Computed values

1. a-HfO$_{2}$ slab with 6.7 surface OH per nm², reaction O-[C2H6ClSi]* + Hf(NMe2)4 → O-Hf(NMe2)3* + [C2H6ClSi]NMe2 (Hf(NMe2)4 = tetrakis(dimethylamido)hafnium) at a full inhibitor layer of dichlorodimethylsilane (bound by SiMe2Cl2 + H* → SiC2H6Cl* + HCl; 3.3 per nm²), less one molecule per cell,, simulation cell cross-section 1.19 nm²: optB88-vdW//r2SCAN+rVV10 (remark: not checked against measurements; one patch of a glass that a learned potential made) reaction energy to the adsorbed products, relative to the separated reactants -0.08 eV, reaction energy between isolated reactants and isolated products -0.60 eV
2. pristine TiN(100), reaction CoCp2 → Co(C5H5)* + C5H5* (CoCp2 = bis(cyclopentadienyl)cobalt), simulation cell cross-section 1.16 nm²: rev-vdW-DF2//r2SCAN+rVV10 (remark: not checked against measurements; a structure isn't fully relaxed; its electronic state is in doubt) reaction energy to the adsorbed products relative to the separated reactants (annealed surface) -2.64 eV
3. a-SiO$_{2}$ slab with 4.1 surface OH per nm², reaction O-H* + AlH3(NMe3) → O-AlH2(NMe3)* + H2 (AlH3(NMe3) = trihydrido(trimethylamine)aluminium), lateral cell area 1.45 nm², under 10 Pa of gas: transition-state theory on rev-vdW-DF2//r2SCAN+rVV10 (remark: this method missed its lab check on sticking probabilities; one patch of a glass that a learned potential made; the slab has a lower form) Arrhenius activation energy referenced to the adsorbed state at 250 °C 0.35 eV, decadic logarithm of the rate coefficient in s⁻¹ for reaction out of the adsorbed state at 250 °C 8.4, base-10 logarithm of the reverse rate coefficient in s⁻¹ at 250 °C -5.4, lg of the reactive collision probability at the surface at 250 °C 0.0